First-principles data

| crystal | space group | functional | remark | formation energy [eV per atom] |
|---|---|---|---|---|
| monoclinic Ir₂Cu₄Al | C2/m | DFT-r2SCAN | doubtful: it includes the strain energy of another functional's geometry | -0.19 |
| Ti4AlSnC2 | P-6m2 | rVV10 | - | -0.69 |
| hexagonal YTiZr₆ | P-6m2 | MACE-MPA-0 (machine-learned potential) | - | 0.08 |
| tetragonal YTaGe | I4/mmm | PET-MAD-S 1.6 (machine-learned potential) | - | -0.68 |